inward hopping of N atoms at the RuAl(110) surface with Al/Ru termination, 1.3 N/nm², most stable site at depth ≤ 2.15 Å → most stable site at 2.15–4.3 Å depth by r²SCAN+rVV10 + harmonic transition-state theory on rescaled rev-vdW-DF2 geometries and vibrations (remark: not checked against measurements; the slab may have a lower magnetic state) -> log10 k (k in s⁻¹) at 200 °C -3.2, log10 k (k in s⁻¹) at 300 °C -0.4, log10 k (k in s⁻¹) at 400 °C 1.6
SiCO glass without hydrogen (carbon content 9 at.%, represented by Si42C10O64), reaction Si-O + HBr → Si-Br + H-O of one molecule with one Si-O bond, at a typical Si–O–Si linkage of 131°, breaking bond 1.67 Å, target Si bonded to 3 O and 1 C, leaving O to 2 Si by transition-state theory on r²SCAN+rVV10 (remark: not checked against measurements; the glass is a bond-switching model; may be several orders of magnitude too high; no tunnelling or back reaction) -> log10 of the reaction rate constant k in s⁻¹ at 25 °C, starting from the molecular precursor state beside the bond -32.3, lg r at 25 °C (reaction frequency r per bond in s⁻¹, gas uptake equilibrated at 1 bar) -32.3
amorphous InGaZnO4, reaction Zn-O + H2 → Zn-H + H-O of one molecule with one Zn-O bond, at one 1.99 Å bond picked as typical, with the attacked Zn bonded to 4 O, and the leaving O to 3 Zn and 1 In at angles of 107°, 108° and 126° to the bond by transition-state theory on r²SCAN+rVV10 (remark: not checked against measurements; a learned potential made the glass; other bonds change too; may be several orders of magnitude too high; the search is unsure in glasses with a metal; reducing the cations instead may be far more favourable; no tunnelling or back reaction) -> log10 of the reaction rate constant k in s⁻¹ at 25 °C, starting from the molecular precursor state beside the bond 1.2, lg r at 25 °C (reaction frequency r per bond in s⁻¹, gas uptake equilibrated at 1 bar) -19.6
borosilicate glass with four B to 15 Si (modelled as Si30B8O72), reaction Si-O + HCl → Si-Cl + H-O of one molecule with one Si-O bond, at one 1.62 Å bond picked for a low transition state, with the attacked Si bonded to 4 O, and the leaving O to 2 Si at an angle of 127° to the bond by transition-state theory on r²SCAN+rVV10 (remark: not checked against measurements; the glass is a bond-switching model; may be several orders of magnitude too high; rough, as the saddle's unstable mode wasn't resolved; no tunnelling or back reaction) -> log10 of the reaction rate constant k in s⁻¹ at 25 °C, starting from the molecular precursor state beside the bond -10.2, lg r at 25 °C (reaction frequency r per bond in s⁻¹, gas uptake equilibrated at 1 bar) -10.4